{"formula": "KAgC2", "sg": "P4/mmm", "case": "(110)-plane biaxial strain: -0.75%", "xc": "r²SCAN", "lowest optical phonon at the zone centre (negative if imaginary) [cm⁻¹]": 64.19}
{"formula": "InAlSe2", "sg": "C2/m", "xc": "HSE", "lowest optical phonon at the zone centre (negative if imaginary) [cm⁻¹]": 15.04}
{"formula": "Sn2Si3", "sg": "Imm2", "case": "P = 4.5 GPa", "xc": "GGA-PBEsol", "lowest optical phonon at the zone centre (negative if imaginary) [cm⁻¹]": 27.65}
{"formula": "MgZn3S4", "sg": "P-4m2", "xc": "GGA-PBEsol", "lowest optical phonon at the zone centre (negative if imaginary) [cm⁻¹]": 69.92, "mean electronic relative permittivity": 5.542, "long-wavelength refractive index (mean over directions)": 2.354, "birefringence (extraordinary less ordinary index)": -0.030}